First-principles data

| Formula | Case | Theory | Remark | Result |
|---|---|---|---|---|
| interstitial diffusion of C along the (113) twin boundary of the C54 phase of TiSi2 | with a the shortest axis and c the longest | RPBE | not checked against measurements | segregation energy from the same defect in bulk TiSi2 (negative if bound) -1.78 eV |
| Ta transport along the (11-22)/[1-100] symmetric tilt grain boundary in hexagonal close-packed Ru | - | r2SCAN meta-GGA | this method missed its lab check | activation energy including any defect formation (along [1-100]) 4.25 eV; activation energy including any defect formation (along [11-2-3]) 3.71 eV; activation energy in the easiest direction minus the bulk's -1.39 eV; activation energy in the easiest direction minus the bulk's, plus the segregation energy -1.73 eV |